Calculated properties

low-density a-InGaZnO4 (ρ = 5.53 g/cm³), O atom (bonded to 2 In and 2 Ga; 3.66 Å from the defect) at an O vacancy (charge +2; the missing O was bonded to 2 In and 1 Zn; nearest metals In at 2.2 Å, In at 2.4 Å, Zn at 2.6 Å, Zn at 3.7 Å and Zn at 3.7 Å) | HSE06 on r²SCAN geometries (remark: such values missed their lab check; a learned potential made the glass) | quadrupole coupling C_Q of ¹⁷O: 1.66 MHz